Computed values

According to r2SCAN + spin-orbit coupling, BaSn4Te5 (Immm, #71) has a valence spin splitting of 0.00 meV, a valence spin splitting coefficient α of 0.00 eV Å, a conduction spin splitting of 0.00 meV and a conduction spin splitting coefficient α of 0.00 eV Å.
According to DFT (r2SCAN), Fe4RhPd5 (C2/m, #12) has a volume of 13.9 Å³ per atom.